Simulation summary

Task: estimate the optB88-vdW//r2SCAN+rVV10 result for the reaction O-[C3H9Si]* + HfCl4 → O-HfCl3* + [C3H9Si]Cl at a full inhibitor layer of (dimethylamino)trimethylsilane (bound by SiMe3(NMe2) + H* → SiC3H9* + C2H7N; 2.3 per nm²), less one molecule per cell, on rutile SnO2(110) with 4.7 nm⁻² terminal OH and 4.7 nm⁻² bridging OH (1.29 nm² cell) (remark: not checked against measurements; sensitive to the slab's thickness).
Answer: energy of the adsorbed products relative to the separated reactants -0.78 eV and reaction energy from the separated reactants to the separated products -0.35 eV

Task: estimate the transition-state theory on optB88-vdW//r2SCAN+rVV10 result for the reaction SiH3(NSi2H6) → SiH2(NSi2H6)* + H* at a full inhibitor layer of aniline (bound by aniline → C6H6N* + ½ H2; 5.4 per nm²), less one molecule per cell, on bare Cu(111) slab (1.48 nm² cell, gas at 10 Pa) (remark: not checked against measurements; an unconfirmed saddle; the top may be a constrained point on the way into the layer; with estimated vibrations).
Answer: Arrhenius activation energy of the reaction from the adsorbed state at 250 °C 0.84 eV, decadic logarithm of the rate coefficient in s⁻¹ for reaction out of the adsorbed state at 250 °C 1.8, log10 of the back-reaction rate constant in s⁻¹ at 250 °C 9.0 and base-10 logarithm of the reactive sticking coefficient, 250 °C -10.4

Task: estimate the transition-state theory on rev-vdW-DF2//r2SCAN+rVV10 result for tricarbonyl(trimethylenemethane)ruthenium adsorbed on a full inhibitor layer of (3-aminopropyl)triethoxysilane (bound by APTES → SiC9H22NO3* + ½ H2; 1.3 per nm²), less one molecule per cell, on bare Ru(0001) slab (1.57 nm² cell, gas at 10 Pa) (remark: not checked against measurements; with estimated vibrations).
Answer: lg θeq for molecular adsorption at 250 °C, with no reactions considered -5.7

Task: estimate the transition-state theory on r2SCAN+rVV10 result for the reaction SiH3(NSi2H6) → SiH3* + NSi2H6* at a full inhibitor layer of butanethiol (bound by BuSH → C4H9S* + ½ H2; 6.1 per nm²), less one molecule per cell, on bare W(110) slab (1.48 nm² cell, gas at 10 Pa) (remark: not checked against measurements; from a constrained structure, not a true saddle; other bonds change too; the inhibitors move aside, over an unknown barrier; the reference layer relaxed to a lower form; the top may be a constrained point on the way into the layer; with estimated vibrations).
Answer: lg(r_net / s⁻¹) per site, competing pathways excluded, T = 150 °C -5.8, lg(r_net / s⁻¹) per site, competing pathways excluded, T = 250 °C -4.7 and lg(r_net / s⁻¹) per site, competing pathways excluded, T = 350 °C -3.9